Relaxed structures from a DFT study of an adlayer of HCOO on Rh(100)

They can include metastable forms and reference structures, such as a clean host or a free molecule. Learned potentials proposed many of the starting structures, and made any amorphous part.

A slab (CHO2Rh80), relaxed in rev-vdW-DF2 with the first 48 atoms held:
84
Lattice="10.7803 0 0 0 10.7803 0 0 0 25" pbc="T T F"
Rh 0 0 6
Rh 2.695 0 6
Rh 5.39 0 6
Rh 8.085 0 6
Rh 0 2.695 6
Rh 2.695 2.695 6
Rh 5.39 2.695 6
Rh 8.085 2.695 6
Rh 0 5.39 6
Rh 2.695 5.39 6
Rh 5.39 5.39 6
Rh 8.085 5.39 6
Rh 0 8.085 6
Rh 2.695 8.085 6
Rh 5.39 8.085 6
Rh 8.085 8.085 6
Rh 1.347 1.347 7.906
Rh 4.043 1.347 7.906
Rh 6.738 1.347 7.906
Rh 9.433 1.347 7.906
Rh 1.347 4.043 7.906
Rh 4.043 4.043 7.906
Rh 6.738 4.043 7.906
Rh 9.433 4.043 7.906
Rh 1.347 6.738 7.906
Rh 4.043 6.738 7.906
Rh 6.738 6.738 7.906
Rh 9.433 6.738 7.906
Rh 1.347 9.433 7.906
Rh 4.043 9.433 7.906
Rh 6.738 9.433 7.906
Rh 9.433 9.433 7.906
Rh 0 0 9.811
Rh 2.695 0 9.811
Rh 5.39 0 9.811
Rh 8.085 0 9.811
Rh 0 2.695 9.811
Rh 2.695 2.695 9.811
Rh 5.39 2.695 9.811
Rh 8.085 2.695 9.811
Rh 0 5.39 9.811
Rh 2.695 5.39 9.811
Rh 5.39 5.39 9.811
Rh 8.085 5.39 9.811
Rh 0 8.085 9.811
Rh 2.695 8.085 9.811
Rh 5.39 8.085 9.811
Rh 8.085 8.085 9.811
Rh 9.433 1.345 11.726
Rh 1.345 1.35 11.726
Rh 4.043 1.35 11.726
Rh 6.74 1.35 11.726
Rh 9.433 4.041 11.727
Rh 1.359 4.051 11.744
Rh 6.727 4.051 11.744
Rh 1.358 6.729 11.743
Rh 6.727 6.729 11.743
Rh 9.433 6.74 11.727
Rh 1.345 9.43 11.726
Rh 4.043 9.43 11.726
Rh 6.74 9.43 11.726
Rh 9.433 9.435 11.726
Rh 4.043 4.05 11.756
Rh 4.043 6.731 11.756
Rh 2.696 0 13.549
Rh 5.39 0 13.549
Rh 2.688 2.673 13.549
Rh 5.397 2.673 13.549
Rh 8.1 5.39 13.548
Rh 10.765 5.39 13.548
Rh 2.688 8.107 13.549
Rh 5.397 8.107 13.549
Rh 0.001 0 13.554
Rh 8.084 0 13.554
Rh 8.091 2.69 13.553
Rh 10.775 2.69 13.553
Rh 2.652 5.39 13.638
Rh 5.433 5.39 13.638
Rh 8.091 8.09 13.553
Rh 10.775 8.09 13.553
O 2.906 5.395 15.703
O 5.179 5.396 15.703
C 4.043 5.398 16.258
H 4.043 5.402 17.364

A slab (CHO2Rh80), relaxed in rev-vdW-DF2 with the first 48 atoms held:
84
Lattice="10.7803 0 0 0 10.7803 0 0 0 25" pbc="T T F"
Rh 0 0 6
Rh 2.695 0 6
Rh 5.39 0 6
Rh 8.085 0 6
Rh 0 2.695 6
Rh 2.695 2.695 6
Rh 5.39 2.695 6
Rh 8.085 2.695 6
Rh 0 5.39 6
Rh 2.695 5.39 6
Rh 5.39 5.39 6
Rh 8.085 5.39 6
Rh 0 8.085 6
Rh 2.695 8.085 6
Rh 5.39 8.085 6
Rh 8.085 8.085 6
Rh 1.347 1.347 7.906
Rh 4.043 1.347 7.906
Rh 6.738 1.347 7.906
Rh 9.433 1.347 7.906
Rh 1.347 4.043 7.906
Rh 4.043 4.043 7.906
Rh 6.738 4.043 7.906
Rh 9.433 4.043 7.906
Rh 1.347 6.738 7.906
Rh 4.043 6.738 7.906
Rh 6.738 6.738 7.906
Rh 9.433 6.738 7.906
Rh 1.347 9.433 7.906
Rh 4.043 9.433 7.906
Rh 6.738 9.433 7.906
Rh 9.433 9.433 7.906
Rh 0 0 9.811
Rh 2.695 0 9.811
Rh 5.39 0 9.811
Rh 8.085 0 9.811
Rh 0 2.695 9.811
Rh 2.695 2.695 9.811
Rh 5.39 2.695 9.811
Rh 8.085 2.695 9.811
Rh 0 5.39 9.811
Rh 2.695 5.39 9.811
Rh 5.39 5.39 9.811
Rh 8.085 5.39 9.811
Rh 0 8.085 9.811
Rh 2.695 8.085 9.811
Rh 5.39 8.085 9.811
Rh 8.085 8.085 9.811
Rh 1.347 1.348 11.728
Rh 6.738 1.348 11.726
Rh 9.435 1.332 11.727
Rh 4.04 1.363 11.727
Rh 1.363 4.04 11.727
Rh 6.736 4.043 11.735
Rh 9.438 4.037 11.719
Rh 1.347 6.738 11.726
Rh 4.043 6.736 11.735
Rh 6.738 6.738 11.746
Rh 9.432 6.739 11.735
Rh 1.332 9.435 11.727
Rh 4.037 9.438 11.719
Rh 6.739 9.432 11.735
Rh 4.07 4.07 11.769
Rh 9.405 9.405 11.769
Rh 5.382 0.016 13.546
Rh 8.093 2.679 13.547
Rh 8.133 5.343 13.527
Rh 0.016 5.382 13.547
Rh 2.679 8.093 13.546
Rh 5.342 8.133 13.527
Rh 0.002 0.002 13.558
Rh 2.693 0.002 13.552
Rh 8.08 0.012 13.562
Rh 0.002 2.693 13.552
Rh 2.694 2.694 13.558
Rh 5.395 2.683 13.562
Rh 2.683 5.395 13.562
Rh 5.405 5.405 13.644
Rh 0.012 8.08 13.562
Rh 8.07 8.07 13.644
O 5.921 5.927 15.621
O 7.547 7.555 15.621
C 6.733 6.742 16.152
H 6.731 6.744 17.261

A slab (CHO2Rh80), relaxed in rev-vdW-DF2 with the first 48 atoms held:
84
Lattice="10.7803 0 0 0 10.7803 0 0 0 25" pbc="T T F"
Rh 0 0 6
Rh 2.695 0 6
Rh 5.39 0 6
Rh 8.085 0 6
Rh 0 2.695 6
Rh 2.695 2.695 6
Rh 5.39 2.695 6
Rh 8.085 2.695 6
Rh 0 5.39 6
Rh 2.695 5.39 6
Rh 5.39 5.39 6
Rh 8.085 5.39 6
Rh 0 8.085 6
Rh 2.695 8.085 6
Rh 5.39 8.085 6
Rh 8.085 8.085 6
Rh 1.347 1.347 7.906
Rh 4.043 1.347 7.906
Rh 6.738 1.347 7.906
Rh 9.433 1.347 7.906
Rh 1.347 4.043 7.906
Rh 4.043 4.043 7.906
Rh 6.738 4.043 7.906
Rh 9.433 4.043 7.906
Rh 1.347 6.738 7.906
Rh 4.043 6.738 7.906
Rh 6.738 6.738 7.906
Rh 9.433 6.738 7.906
Rh 1.347 9.433 7.906
Rh 4.043 9.433 7.906
Rh 6.738 9.433 7.906
Rh 9.433 9.433 7.906
Rh 0 0 9.811
Rh 2.695 0 9.811
Rh 5.39 0 9.811
Rh 8.085 0 9.811
Rh 0 2.695 9.811
Rh 2.695 2.695 9.811
Rh 5.39 2.695 9.811
Rh 8.085 2.695 9.811
Rh 0 5.39 9.811
Rh 2.695 5.39 9.811
Rh 5.39 5.39 9.811
Rh 8.085 5.39 9.811
Rh 0 8.085 9.811
Rh 2.695 8.085 9.811
Rh 5.39 8.085 9.811
Rh 8.085 8.085 9.811
Rh 1.361 1.348 11.746
Rh 6.729 1.347 11.736
Rh 9.434 1.347 11.72
Rh 1.355 4.03 11.739
Rh 4.043 4.047 11.735
Rh 6.723 4.027 11.742
Rh 9.43 4.046 11.723
Rh 1.34 6.738 11.72
Rh 4.042 6.738 11.722
Rh 6.744 6.738 11.719
Rh 9.432 6.738 11.724
Rh 1.355 9.446 11.738
Rh 4.043 9.428 11.735
Rh 6.723 9.448 11.742
Rh 9.43 9.429 11.723
Rh 4.044 1.347 11.761
Rh 2.689 5.412 13.543
Rh 5.395 5.409 13.545
Rh 2.689 8.063 13.543
Rh 5.395 8.067 13.545
Rh 2.614 2.738 13.616
Rh 5.464 2.728 13.608
Rh 8.106 2.699 13.551
Rh 10.749 2.698 13.552
Rh 8.088 5.394 13.553
Rh 10.775 5.393 13.553
Rh 8.088 8.081 13.553
Rh 10.775 8.083 13.553
Rh 2.614 10.737 13.616
Rh 5.463 10.748 13.609
Rh 8.106 10.776 13.552
Rh 10.749 10.778 13.552
O 4.083 0.204 15.269
O 4.083 2.499 15.268
C 3.587 1.352 15.603
H 2.793 1.352 16.368

A slab (C3H3O6Rh80), relaxed in rev-vdW-DF2 with the first 48 atoms held:
92
Lattice="10.7803 0 0 0 10.7803 0 0 0 25" pbc="T T F"
Rh 0 0 6
Rh 2.695 0 6
Rh 5.39 0 6
Rh 8.085 0 6
Rh 0 2.695 6
Rh 2.695 2.695 6
Rh 5.39 2.695 6
Rh 8.085 2.695 6
Rh 0 5.39 6
Rh 2.695 5.39 6
Rh 5.39 5.39 6
Rh 8.085 5.39 6
Rh 0 8.085 6
Rh 2.695 8.085 6
Rh 5.39 8.085 6
Rh 8.085 8.085 6
Rh 1.347 1.347 7.906
Rh 4.043 1.347 7.906
Rh 6.738 1.347 7.906
Rh 9.433 1.347 7.906
Rh 1.347 4.043 7.906
Rh 4.043 4.043 7.906
Rh 6.738 4.043 7.906
Rh 9.433 4.043 7.906
Rh 1.347 6.738 7.906
Rh 4.043 6.738 7.906
Rh 6.738 6.738 7.906
Rh 9.433 6.738 7.906
Rh 1.347 9.433 7.906
Rh 4.043 9.433 7.906
Rh 6.738 9.433 7.906
Rh 9.433 9.433 7.906
Rh 0 0 9.811
Rh 2.695 0 9.811
Rh 5.39 0 9.811
Rh 8.085 0 9.811
Rh 0 2.695 9.811
Rh 2.695 2.695 9.811
Rh 5.39 2.695 9.811
Rh 8.085 2.695 9.811
Rh 0 5.39 9.811
Rh 2.695 5.39 9.811
Rh 5.39 5.39 9.811
Rh 8.085 5.39 9.811
Rh 0 8.085 9.811
Rh 2.695 8.085 9.811
Rh 5.39 8.085 9.811
Rh 8.085 8.085 9.811
Rh 9.437 1.349 11.713
Rh 1.362 1.362 11.732
Rh 4.041 1.351 11.742
Rh 6.728 1.357 11.726
Rh 1.347 4.042 11.741
Rh 9.428 4.05 11.74
Rh 1.336 6.726 11.728
Rh 4.048 6.739 11.741
Rh 9.43 6.732 11.741
Rh 1.35 9.437 11.71
Rh 4.054 9.426 11.73
Rh 6.73 9.423 11.727
Rh 9.43 9.43 11.713
Rh 4.046 4.041 11.75
Rh 6.726 4.057 11.769
Rh 6.743 6.729 11.752
Rh 8.097 0.003 13.542
Rh 8.099 2.67 13.539
Rh 10.771 2.674 13.54
Rh 2.679 5.409 13.533
Rh 0.01 8.107 13.537
Rh 2.679 8.099 13.537
Rh 8.101 8.115 13.539
Rh 2.682 10.764 13.544
Rh 5.398 10.771 13.536
Rh 10.775 10.774 13.543
Rh 2.656 2.682 13.631
Rh 5.431 2.672 13.62
Rh 0.032 5.393 13.624
Rh 5.377 5.368 13.615
Rh 8.067 5.386 13.627
Rh 5.382 8.126 13.627
O 5.194 2.587 15.678
O 2.934 2.845 15.687
O 10.584 5.403 15.695
O 8.313 5.5 15.695
O 5.2 5.615 15.674
O 5.492 7.869 15.692
C 4.07 2.746 16.236
C 5.359 6.737 16.239
C 9.45 5.465 16.25
H 4.08 2.797 17.341
H 5.374 6.727 17.345
H 9.452 5.493 17.357

A slab (C3H3O6Rh80), relaxed in rev-vdW-DF2 with the first 48 atoms held:
92
Lattice="10.7803 0 0 0 10.7803 0 0 0 25" pbc="T T F"
Rh 0 0 6
Rh 2.695 0 6
Rh 5.39 0 6
Rh 8.085 0 6
Rh 0 2.695 6
Rh 2.695 2.695 6
Rh 5.39 2.695 6
Rh 8.085 2.695 6
Rh 0 5.39 6
Rh 2.695 5.39 6
Rh 5.39 5.39 6
Rh 8.085 5.39 6
Rh 0 8.085 6
Rh 2.695 8.085 6
Rh 5.39 8.085 6
Rh 8.085 8.085 6
Rh 1.347 1.347 7.906
Rh 4.043 1.347 7.906
Rh 6.738 1.347 7.906
Rh 9.433 1.347 7.906
Rh 1.347 4.043 7.906
Rh 4.043 4.043 7.906
Rh 6.738 4.043 7.906
Rh 9.433 4.043 7.906
Rh 1.347 6.738 7.906
Rh 4.043 6.738 7.906
Rh 6.738 6.738 7.906
Rh 9.433 6.738 7.906
Rh 1.347 9.433 7.906
Rh 4.043 9.433 7.906
Rh 6.738 9.433 7.906
Rh 9.433 9.433 7.906
Rh 0 0 9.811
Rh 2.695 0 9.811
Rh 5.39 0 9.811
Rh 8.085 0 9.811
Rh 0 2.695 9.811
Rh 2.695 2.695 9.811
Rh 5.39 2.695 9.811
Rh 8.085 2.695 9.811
Rh 0 5.39 9.811
Rh 2.695 5.39 9.811
Rh 5.39 5.39 9.811
Rh 8.085 5.39 9.811
Rh 0 8.085 9.811
Rh 2.695 8.085 9.811
Rh 5.39 8.085 9.811
Rh 8.085 8.085 9.811
Rh 1.342 1.342 11.726
Rh 4.044 1.348 11.711
Rh 6.745 1.355 11.739
Rh 4.05 4.044 11.712
Rh 1.339 4.052 11.726
Rh 4.035 6.736 11.712
Rh 6.746 6.729 11.727
Rh 1.34 9.425 11.739
Rh 4.041 9.433 11.711
Rh 6.743 9.438 11.725
Rh 9.437 1.336 11.755
Rh 6.761 4.042 11.754
Rh 9.425 4.039 11.753
Rh 1.324 6.739 11.754
Rh 9.44 6.742 11.753
Rh 9.429 9.444 11.755
Rh 2.715 0.007 13.537
Rh 0.031 2.69 13.532
Rh 2.709 2.695 13.541
Rh 5.366 2.696 13.544
Rh 2.715 5.384 13.543
Rh 5.37 5.397 13.543
Rh 2.719 8.084 13.544
Rh 5.376 8.085 13.541
Rh 8.054 8.09 13.532
Rh 5.37 10.773 13.536
Rh 0.023 0.033 13.619
Rh 8.073 2.717 13.627
Rh 0.048 5.378 13.622
Rh 8.038 5.403 13.622
Rh 0.013 8.063 13.627
Rh 8.063 10.747 13.618
O 7.945 0.192 15.688
O 8.217 2.449 15.691
O 10.556 5.213 15.671
O 8.309 5.563 15.672
O 10.637 8.331 15.69
O 0.131 10.588 15.69
C 8.097 1.318 16.245
C 9.432 5.387 16.227
C 10.755 9.462 16.246
H 9.432 5.385 17.333
H 8.122 1.315 17.352
H 10.722 9.465 17.352

A slab (C3H3O6Rh80), relaxed in rev-vdW-DF2 with the first 48 atoms held:
92
Lattice="10.7803 0 0 0 10.7803 0 0 0 25" pbc="T T F"
Rh 0 0 6
Rh 2.695 0 6
Rh 5.39 0 6
Rh 8.085 0 6
Rh 0 2.695 6
Rh 2.695 2.695 6
Rh 5.39 2.695 6
Rh 8.085 2.695 6
Rh 0 5.39 6
Rh 2.695 5.39 6
Rh 5.39 5.39 6
Rh 8.085 5.39 6
Rh 0 8.085 6
Rh 2.695 8.085 6
Rh 5.39 8.085 6
Rh 8.085 8.085 6
Rh 1.347 1.347 7.906
Rh 4.043 1.347 7.906
Rh 6.738 1.347 7.906
Rh 9.433 1.347 7.906
Rh 1.347 4.043 7.906
Rh 4.043 4.043 7.906
Rh 6.738 4.043 7.906
Rh 9.433 4.043 7.906
Rh 1.347 6.738 7.906
Rh 4.043 6.738 7.906
Rh 6.738 6.738 7.906
Rh 9.433 6.738 7.906
Rh 1.347 9.433 7.906
Rh 4.043 9.433 7.906
Rh 6.738 9.433 7.906
Rh 9.433 9.433 7.906
Rh 0 0 9.811
Rh 2.695 0 9.811
Rh 5.39 0 9.811
Rh 8.085 0 9.811
Rh 0 2.695 9.811
Rh 2.695 2.695 9.811
Rh 5.39 2.695 9.811
Rh 8.085 2.695 9.811
Rh 0 5.39 9.811
Rh 2.695 5.39 9.811
Rh 5.39 5.39 9.811
Rh 8.085 5.39 9.811
Rh 0 8.085 9.811
Rh 2.695 8.085 9.811
Rh 5.39 8.085 9.811
Rh 8.085 8.085 9.811
Rh 1.342 1.344 11.738
Rh 9.43 1.339 11.74
Rh 4.045 1.357 11.741
Rh 6.739 1.35 11.744
Rh 6.721 4.028 11.729
Rh 9.437 4.039 11.712
Rh 1.356 6.737 11.739
Rh 4.036 6.734 11.74
Rh 6.734 6.737 11.712
Rh 9.436 6.743 11.712
Rh 1.341 9.431 11.742
Rh 4.034 9.422 11.727
Rh 6.752 9.448 11.727
Rh 9.435 9.441 11.74
Rh 1.375 4.043 11.75
Rh 4.038 4.047 11.753
Rh 8.095 2.718 13.539
Rh 10.767 2.713 13.537
Rh 5.421 5.408 13.54
Rh 8.093 5.395 13.537
Rh 10.755 5.388 13.54
Rh 5.407 8.089 13.536
Rh 8.078 8.063 13.539
Rh 10.765 8.068 13.54
Rh 2.705 10.771 13.53
Rh 5.385 10.763 13.537
Rh 0.033 -0.001 13.627
Rh 2.655 2.682 13.618
Rh 5.428 2.692 13.632
Rh 2.684 5.371 13.628
Rh 2.699 8.12 13.623
Rh 8.048 10.772 13.632
O 8.301 0.045 15.698
O 10.575 0.022 15.692
O 2.887 2.542 15.674
O 5.152 2.751 15.693
O 2.827 5.628 15.696
O 2.708 7.898 15.694
C 9.44 0.043 16.25
C 4.013 2.654 16.238
C 2.787 6.765 16.25
H 4.003 2.662 17.344
H 9.443 0.061 17.356
H 2.827 6.769 17.356

A slab (C3H3O6Rh80), relaxed in rev-vdW-DF2 with the first 48 atoms held:
92
Lattice="10.7803 0 0 0 10.7803 0 0 0 25" pbc="T T F"
Rh 0 0 6
Rh 2.695 0 6
Rh 5.39 0 6
Rh 8.085 0 6
Rh 0 2.695 6
Rh 2.695 2.695 6
Rh 5.39 2.695 6
Rh 8.085 2.695 6
Rh 0 5.39 6
Rh 2.695 5.39 6
Rh 5.39 5.39 6
Rh 8.085 5.39 6
Rh 0 8.085 6
Rh 2.695 8.085 6
Rh 5.39 8.085 6
Rh 8.085 8.085 6
Rh 1.347 1.347 7.906
Rh 4.043 1.347 7.906
Rh 6.738 1.347 7.906
Rh 9.433 1.347 7.906
Rh 1.347 4.043 7.906
Rh 4.043 4.043 7.906
Rh 6.738 4.043 7.906
Rh 9.433 4.043 7.906
Rh 1.347 6.738 7.906
Rh 4.043 6.738 7.906
Rh 6.738 6.738 7.906
Rh 9.433 6.738 7.906
Rh 1.347 9.433 7.906
Rh 4.043 9.433 7.906
Rh 6.738 9.433 7.906
Rh 9.433 9.433 7.906
Rh 0 0 9.811
Rh 2.695 0 9.811
Rh 5.39 0 9.811
Rh 8.085 0 9.811
Rh 0 2.695 9.811
Rh 2.695 2.695 9.811
Rh 5.39 2.695 9.811
Rh 8.085 2.695 9.811
Rh 0 5.39 9.811
Rh 2.695 5.39 9.811
Rh 5.39 5.39 9.811
Rh 8.085 5.39 9.811
Rh 0 8.085 9.811
Rh 2.695 8.085 9.811
Rh 5.39 8.085 9.811
Rh 8.085 8.085 9.811
Rh 4.042 1.345 11.711
Rh 6.744 1.349 11.71
Rh 1.338 1.356 11.725
Rh 9.441 1.356 11.729
Rh 9.436 4.044 11.741
Rh 4.045 4.052 11.74
Rh 6.73 4.051 11.729
Rh 6.728 6.73 11.728
Rh 9.454 6.742 11.748
Rh 1.347 9.421 11.742
Rh 4.035 9.422 11.728
Rh 6.737 9.432 11.713
Rh 9.439 9.431 11.727
Rh 1.348 4.048 11.75
Rh 1.353 6.72 11.774
Rh 4.027 6.743 11.755
Rh 2.708 0.014 13.535
Rh 5.395 0.008 13.543
Rh 8.072 0 13.548
Rh 10.773 0.009 13.534
Rh 2.713 2.664 13.533
Rh 5.399 2.674 13.536
Rh 8.07 2.684 13.543
Rh 8.073 5.393 13.536
Rh 5.41 8.107 13.539
Rh 8.07 8.096 13.541
Rh 10.772 2.653 13.625
Rh 2.68 5.374 13.619
Rh 5.432 5.386 13.626
Rh 10.758 5.412 13.618
Rh 2.737 8.107 13.631
Rh 10.733 8.106 13.623
O 0.102 2.899 15.689
O 2.933 5.14 15.681
O 10.685 5.163 15.679
O 5.19 5.403 15.695
O 0.202 8.23 15.68
O 2.475 8.164 15.696
C 0.025 4.036 16.239
C 4.061 5.26 16.244
C 1.334 8.194 16.242
H 0.058 4.044 17.345
H 1.324 8.199 17.348
H 4.059 5.232 17.35

A slab (C5H5O10Rh80), relaxed in rev-vdW-DF2 with the first 48 atoms held:
100
Lattice="10.7803 0 0 0 10.7803 0 0 0 25" pbc="T T F"
Rh 0 0 6
Rh 2.695 0 6
Rh 5.39 0 6
Rh 8.085 0 6
Rh 0 2.695 6
Rh 2.695 2.695 6
Rh 5.39 2.695 6
Rh 8.085 2.695 6
Rh 0 5.39 6
Rh 2.695 5.39 6
Rh 5.39 5.39 6
Rh 8.085 5.39 6
Rh 0 8.085 6
Rh 2.695 8.085 6
Rh 5.39 8.085 6
Rh 8.085 8.085 6
Rh 1.347 1.347 7.906
Rh 4.043 1.347 7.906
Rh 6.738 1.347 7.906
Rh 9.433 1.347 7.906
Rh 1.347 4.043 7.906
Rh 4.043 4.043 7.906
Rh 6.738 4.043 7.906
Rh 9.433 4.043 7.906
Rh 1.347 6.738 7.906
Rh 4.043 6.738 7.906
Rh 6.738 6.738 7.906
Rh 9.433 6.738 7.906
Rh 1.347 9.433 7.906
Rh 4.043 9.433 7.906
Rh 6.738 9.433 7.906
Rh 9.433 9.433 7.906
Rh 0 0 9.811
Rh 2.695 0 9.811
Rh 5.39 0 9.811
Rh 8.085 0 9.811
Rh 0 2.695 9.811
Rh 2.695 2.695 9.811
Rh 5.39 2.695 9.811
Rh 8.085 2.695 9.811
Rh 0 5.39 9.811
Rh 2.695 5.39 9.811
Rh 5.39 5.39 9.811
Rh 8.085 5.39 9.811
Rh 0 8.085 9.811
Rh 2.695 8.085 9.811
Rh 5.39 8.085 9.811
Rh 8.085 8.085 9.811
Rh 9.44 1.336 11.741
Rh 1.352 1.351 11.729
Rh 4.041 1.353 11.726
Rh 6.737 1.36 11.734
Rh 1.352 4.041 11.724
Rh 4.054 4.045 11.736
Rh 9.422 4.04 11.736
Rh 1.323 6.737 11.74
Rh 4.043 6.735 11.728
Rh 6.742 6.726 11.737
Rh 9.438 6.746 11.739
Rh 1.338 9.431 11.723
Rh 4.054 9.422 11.717
Rh 6.739 9.43 11.723
Rh 9.424 9.447 11.743
Rh 6.736 4.043 11.777
Rh 0.016 2.691 13.52
Rh 2.684 5.403 13.527
Rh 2.698 8.093 13.527
Rh 8.078 8.097 13.521
Rh 2.704 10.769 13.527
Rh 5.374 10.764 13.521
Rh 0.018 0.029 13.613
Rh 2.666 2.687 13.616
Rh 5.41 2.677 13.61
Rh 8.099 2.719 13.61
Rh 0.037 5.381 13.607
Rh 5.372 5.369 13.613
Rh 8.065 5.402 13.61
Rh 0.019 8.064 13.62
Rh 5.373 8.119 13.617
Rh 8.072 10.752 13.609
O 7.873 0.224 15.67
O 5.168 2.518 15.672
O 8.26 2.464 15.666
O 2.91 2.79 15.68
O 10.574 5.218 15.662
O 5.246 5.615 15.676
O 8.335 5.609 15.663
O 5.543 7.869 15.68
O 10.599 8.331 15.684
O 0.092 10.588 15.687
C 8.054 1.347 16.224
C 4.042 2.667 16.231
C 9.457 5.42 16.218
C 5.421 6.737 16.232
C 10.704 9.464 16.239
H 8.034 1.354 17.33
H 4.047 2.684 17.338
H 9.46 5.433 17.324
H 5.465 6.73 17.338
H 10.647 9.469 17.345

A slab (C5H5O10Rh80), relaxed in rev-vdW-DF2 with the first 48 atoms held:
100
Lattice="10.7803 0 0 0 10.7803 0 0 0 25" pbc="T T F"
Rh 0 0 6
Rh 2.695 0 6
Rh 5.39 0 6
Rh 8.085 0 6
Rh 0 2.695 6
Rh 2.695 2.695 6
Rh 5.39 2.695 6
Rh 8.085 2.695 6
Rh 0 5.39 6
Rh 2.695 5.39 6
Rh 5.39 5.39 6
Rh 8.085 5.39 6
Rh 0 8.085 6
Rh 2.695 8.085 6
Rh 5.39 8.085 6
Rh 8.085 8.085 6
Rh 1.347 1.347 7.906
Rh 4.043 1.347 7.906
Rh 6.738 1.347 7.906
Rh 9.433 1.347 7.906
Rh 1.347 4.043 7.906
Rh 4.043 4.043 7.906
Rh 6.738 4.043 7.906
Rh 9.433 4.043 7.906
Rh 1.347 6.738 7.906
Rh 4.043 6.738 7.906
Rh 6.738 6.738 7.906
Rh 9.433 6.738 7.906
Rh 1.347 9.433 7.906
Rh 4.043 9.433 7.906
Rh 6.738 9.433 7.906
Rh 9.433 9.433 7.906
Rh 0 0 9.811
Rh 2.695 0 9.811
Rh 5.39 0 9.811
Rh 8.085 0 9.811
Rh 0 2.695 9.811
Rh 2.695 2.695 9.811
Rh 5.39 2.695 9.811
Rh 8.085 2.695 9.811
Rh 0 5.39 9.811
Rh 2.695 5.39 9.811
Rh 5.39 5.39 9.811
Rh 8.085 5.39 9.811
Rh 0 8.085 9.811
Rh 2.695 8.085 9.811
Rh 5.39 8.085 9.811
Rh 8.085 8.085 9.811
Rh 1.341 1.339 11.713
Rh 9.428 1.333 11.727
Rh 4.05 1.35 11.727
Rh 6.739 1.351 11.737
Rh 4.058 4.04 11.738
Rh 1.36 4.05 11.709
Rh 9.419 4.052 11.711
Rh 1.361 6.735 11.741
Rh 4.03 6.74 11.742
Rh 6.734 6.736 11.736
Rh 9.437 6.746 11.738
Rh 1.328 9.432 11.737
Rh 4.041 9.433 11.722
Rh 6.722 4.053 11.755
Rh 9.434 9.413 11.761
Rh 6.753 9.451 11.751
Rh 2.69 0.014 13.519
Rh 0.007 2.704 13.522
Rh 2.671 2.685 13.526
Rh 8.107 2.708 13.527
Rh 0.005 5.358 13.52
Rh 5.382 8.098 13.519
Rh 0.037 0.022 13.617
Rh 8.062 0.016 13.613
Rh 5.383 2.713 13.623
Rh 2.66 5.373 13.613
Rh 5.416 5.399 13.61
Rh 8.1 5.353 13.606
Rh 2.728 8.099 13.609
Rh 8.072 8.105 13.612
Rh 10.763 8.072 13.612
Rh 5.375 10.75 13.603
O 10.586 0.078 15.69
O 5.241 0.173 15.664
O 8.315 0.193 15.674
O 5.394 2.441 15.691
O 2.913 5.223 15.68
O 5.157 5.588 15.666
O 8.259 5.586 15.663
O 0.251 7.836 15.671
O 7.947 7.838 15.667
O 2.491 8.228 15.676
C 9.446 0.138 16.237
C 5.325 1.298 16.232
C 4.039 5.406 16.229
C 8.105 6.711 16.22
C 1.372 8.019 16.229
H 9.438 0.154 17.343
H 5.33 1.284 17.338
H 4.047 5.41 17.335
H 8.111 6.71 17.326
H 1.375 7.993 17.335

A slab (C5H5O10Rh80), relaxed in rev-vdW-DF2 with the first 48 atoms held:
100
Lattice="10.7803 0 0 0 10.7803 0 0 0 25" pbc="T T F"
Rh 0 0 6
Rh 2.695 0 6
Rh 5.39 0 6
Rh 8.085 0 6
Rh 0 2.695 6
Rh 2.695 2.695 6
Rh 5.39 2.695 6
Rh 8.085 2.695 6
Rh 0 5.39 6
Rh 2.695 5.39 6
Rh 5.39 5.39 6
Rh 8.085 5.39 6
Rh 0 8.085 6
Rh 2.695 8.085 6
Rh 5.39 8.085 6
Rh 8.085 8.085 6
Rh 1.347 1.347 7.906
Rh 4.043 1.347 7.906
Rh 6.738 1.347 7.906
Rh 9.433 1.347 7.906
Rh 1.347 4.043 7.906
Rh 4.043 4.043 7.906
Rh 6.738 4.043 7.906
Rh 9.433 4.043 7.906
Rh 1.347 6.738 7.906
Rh 4.043 6.738 7.906
Rh 6.738 6.738 7.906
Rh 9.433 6.738 7.906
Rh 1.347 9.433 7.906
Rh 4.043 9.433 7.906
Rh 6.738 9.433 7.906
Rh 9.433 9.433 7.906
Rh 0 0 9.811
Rh 2.695 0 9.811
Rh 5.39 0 9.811
Rh 8.085 0 9.811
Rh 0 2.695 9.811
Rh 2.695 2.695 9.811
Rh 5.39 2.695 9.811
Rh 8.085 2.695 9.811
Rh 0 5.39 9.811
Rh 2.695 5.39 9.811
Rh 5.39 5.39 9.811
Rh 8.085 5.39 9.811
Rh 0 8.085 9.811
Rh 2.695 8.085 9.811
Rh 5.39 8.085 9.811
Rh 8.085 8.085 9.811
Rh 1.35 1.348 11.725
Rh 9.438 1.336 11.742
Rh 4.043 1.352 11.727
Rh 6.737 1.359 11.735
Rh 1.347 4.046 11.726
Rh 4.05 4.038 11.727
Rh 9.427 4.039 11.737
Rh 4.035 6.742 11.727
Rh 6.737 6.734 11.727
Rh 9.438 6.741 11.737
Rh 1.348 9.42 11.734
Rh 4.042 9.428 11.726
Rh 6.735 9.432 11.724
Rh 9.427 9.445 11.742
Rh 6.751 4.032 11.757
Rh 1.334 6.748 11.757
Rh 2.703 0.007 13.519
Rh 0.017 2.69 13.52
Rh 2.704 5.387 13.529
Rh 5.381 5.392 13.528
Rh 8.068 8.09 13.52
Rh 5.381 10.773 13.519
Rh 0.013 0.032 13.61
Rh 2.666 2.698 13.614
Rh 5.409 2.696 13.62
Rh 8.092 2.72 13.609
Rh 0.036 5.378 13.612
Rh 8.049 5.403 13.612
Rh 2.676 8.083 13.62
Rh 5.418 8.08 13.613
Rh 10.773 8.061 13.61
Rh 8.072 10.749 13.611
O 7.91 0.217 15.676
O 8.286 2.458 15.666
O 5.156 2.604 15.692
O 2.883 2.679 15.686
O 10.557 5.216 15.663
O 8.309 5.564 15.663
O 5.2 8.121 15.684
O 2.928 8.202 15.691
O 10.57 8.326 15.666
O 0.16 10.569 15.676
C 8.097 1.34 16.227
C 4.016 2.632 16.243
C 9.433 5.389 16.218
C 4.067 8.181 16.242
C 10.753 9.444 16.226
H 8.098 1.346 17.334
H 9.433 5.389 17.324
H 4.074 8.219 17.349
H 10.746 9.44 17.333
H 4.012 2.611 17.351
